orthorhombic CaReO4Cl·2H2O (Cmcm) by r2SCAN → average atomic basin volume of calcium from Bader analysis 12.0 Å3, average atomic basin volume of rhenium from Bader analysis 11.6 Å3, average atomic basin volume of oxygen from Bader analysis 16.9 Å3, average atomic basin volume of hydrogen from Bader analysis 2.0 Å3, average atomic basin volume of chlorine from Bader analysis 33.2 Å3
tetragonal Ta4FeP (P4/mcc) by r2SCAN → average atomic basin volume of tantalum from Bader analysis 15.9 Å3, average atomic basin volume of iron from Bader analysis 14.0 Å3, average atomic basin volume of phosphorus from Bader analysis 16.2 Å3
monoclinic C14H8N6Ni2 (C2/c) by r²SCAN+rVV10 → average atomic basin volume of nickel from Bader analysis 10.4 Å3, average atomic basin volume of carbon from Bader analysis 10.5 Å3, average atomic basin volume of nitrogen from Bader analysis 16.4 Å3, average atomic basin volume of hydrogen from Bader analysis 5.8 Å3
Ti2MoRh (P4/mmm) by r2SCAN → average atomic basin volume of titanium from Bader analysis 9.9 Å3, average atomic basin volume of molybdenum from Bader analysis 20.1 Å3, average atomic basin volume of rhodium from Bader analysis 20.7 Å3